Simulation summary

dissociative ionization of gaseous HfCl3(OSiH3) by electron impact to give HfCl3, rearranged SiH3O⁺ and 2 outgoing electrons was studied in CCSD(T)//ωB97X-D3(BJ) (remark: not checked against measurements), where its minimum energy thermochemically required for the reaction at 0 K equals 12.33 eV. the loss of Cl⁻ from TaH2Cl2 on gas-phase electron attachment to leave neutral TaH2Cl was studied in r2SCAN-D4//ωB97X-D3(BJ) (remark: not checked against measurements), where its minimum energy thermochemically required for the reaction at 0 K equals 1.51 eV. the gas-phase ion-pair formation e⁻ + BMe(NMe2) → B(NMe2)⁺ + CH3⁻ + e⁻ was studied in CCSD(T)//ωB97X-D3(BJ) (remark: not checked against measurements), where its minimum energy thermochemically required for the reaction at 0 K equals 11.17 eV. Within B2GP-PLYP-D3(BJ)//ωB97X-D3(BJ), the gas-phase ion-pair formation e⁻ + InMe(NH2) → InMe⁺ + NH2⁻ + e⁻ (remark: not checked against measurements) is found to have a minimum energy thermochemically required for the reaction at 0 K of 8.26 eV. the gas-phase dissociative electron attachment e⁻ + SiMe3(OPh) → SiMe2(OPh) + CH3⁻ was studied in PBE0-D3(BJ)//ωB97X-D3(BJ) (remark: not checked against measurements), where its minimum energy thermochemically required for the reaction at 0 K equals 3.90 eV. the gas-phase dissociative ionization e⁻ + Zr(vinyl)4 → Zr(vinyl)3⁺ (rearranged) + C2H3 + 2 e⁻ was studied in PBE0-D3(BJ)//ωB97X-D3(BJ) (remark: not checked against measurements), where its minimum energy thermochemically required for the reaction at 0 K equals 8.52 eV. the gas-phase dissociative ionization e⁻ + YEtCl2 → YCl2 + C2H5⁺ + 2 e⁻ was studied in ωB97M-V//ωB97X-D3(BJ) (remark: not checked against measurements), where its minimum energy thermochemically required for the reaction at 0 K equals 10.85 eV. the polar dissociation of an isolated CHBr molecule to CH⁺ and Br⁻ by electron impact was studied in B2GP-PLYP-D3(BJ)//ωB97X-D3(BJ) (remark: not checked against measurements; a ground state's spin is unsure), where its minimum energy thermochemically required for the reaction at 0 K equals 10.79 eV. Within r2SCAN-D4//ωB97X-D3(BJ), the gas-phase EI fragmentation IO2 + e⁻ → [IO]⁺ + O + 2e⁻ (remark: not checked against measurements) is found to have a minimum energy thermochemically required for the reaction at 0 K of 12.29 eV. Within CCSD(T)//ωB97X-D3(BJ), the gas-phase ion-pair formation e⁻ + InCl2(OEt) → InCl2⁻ + OEt⁺ (rearranged) + e⁻ (remark: not checked against measurements) is found to have a minimum energy thermochemically required for the reaction at 0 K of 5.99 eV. the gas-phase dissociative electron attachment e⁻ + In(CH2tBu)Cl2 → InCl2⁻ + CH2tBu was studied in B2GP-PLYP-D3(BJ)//ωB97X-D3(BJ) (remark: not checked against measurements), where its minimum energy thermochemically required for the reaction at 0 K equals -0.69 eV. Within CCSD(T)//ωB97X-D3(BJ), the polar dissociation of an isolated GaFI molecule to GaF⁺ and I⁻ by electron impact (remark: not checked against measurements) is found to have a minimum energy thermochemically required for the reaction at 0 K of 8.33 eV.